1. Zr2CN (P4/mmm), (110) surface, 9.2 Å film: DFT-PBEsol E_vac − EF 3.0 eV
2. (100)-oriented AuCuSn₈ surface (C222), 12.9 Å film: DFT-PBEsol E_vac − EF 4.3 eV
3. (110)-oriented face-centered cubic titanium surface, 17.2 Å film: DFT-r2SCAN E_vac − EF 3.3 eV [measured: Ti (P63/mmc): work function = 4.1 eV (photoelectric)]
4. (110)-oriented TaVC₂ surface (P4/mmm), 6.5 Å film: DFT-PBEsol E_vac − EF 3.8 eV